DFT results

Potassium diffusing by the vacancy mechanism in NiSi (nickel monosilicide) in Pnma, #62 (on Si's site, paired with a vacancy of Si, axes b < a < c) was studied in optB86b-vdW on r2SCAN geometries (remark: not checked against measurements; an upper bound; activation energies built on it missed their lab check), where its E<sub>m</sub> along [010] equals 1.01 eV, its upper bound on the migration barrier for three-dimensional diffusion equals 2.08 eV and its highest transition-state energy among the impurity hops, referenced to the ground-state impurity–vacancy complex equals 0.30 eV.
Ga migration by the vacancy mechanism in RuTi in Pm-3m (on Ti's site, paired with a vacancy of Ti) was studied in optB86b-vdW on r2SCAN geometries (remark: not checked against measurements; an upper bound; activation energies built on it missed their lab check), where its migration energy for three-dimensional diffusion equals 2.62 eV and its highest transition-state energy among the impurity hops, referenced to the ground-state impurity–vacancy complex equals 1.91 eV.
Osmium diffusing by the vacancy mechanism in NbC (niobium carbide) in Fm-3m, #225 (on Nb's site, paired with a vacancy of Nb) was studied in optB86b-vdW on r2SCAN geometries (remark: not checked against measurements; activation energies built on it missed their lab check), where its migration energy for three-dimensional diffusion equals 4.43 eV and its highest transition-state energy among the impurity hops, referenced to the ground-state impurity–vacancy complex equals 3.03 eV.
diffusion of the pair of substitutional Ge and a vacancy on Si sites in bulk C11b WSi2 was studied in r²SCAN (remark: not checked against measurements), where its diffusion barrier equals 0.82 eV.
Within PBEsol on r2SCAN geometries, iridium hopping between interstitial positions in WC (tungsten carbide) in P-6m2, #187 (remark: not checked against measurements) is found to have a migration energy in the (001) plane of 0.52 eV, an upper bound on the migration barrier for three-dimensional diffusion of 3.72 eV and a solution energy at the highest saddle point, relative to bulk Ir of 12.27 eV.
Sodium diffusing by the vacancy mechanism in Al (aluminum) in Fm-3m, #225 (on Al's site, paired with a vacancy of Al) was studied in r²SCAN (remark: not checked against measurements), where its migration energy for three-dimensional diffusion equals 0.73 eV, its highest transition-state energy among the impurity hops, referenced to the ground-state impurity–vacancy complex equals 0.23 eV and its solute–vacancy binding enthalpy at 0 K (positive when the pair is bound) equals 0.14 eV.
diffusion of the pair of substitutional Ag and a vacancy on Ni sites in bulk CsCl-type NiAl was studied in RPBE (remark: not checked against measurements), where its diffusion barrier equals 2.33 eV.
Palladium hopping between interstitial positions in W<sub>2</sub>C (ditungsten carbide) in P-31m, #162 was studied in RPBE on r2SCAN geometries (remark: not checked against measurements), where its migration energy in the (001) plane equals 1.61 eV, its migration energy for three-dimensional diffusion equals 2.91 eV and its solution energy at the highest saddle point, relative to bulk Pd equals 5.89 eV.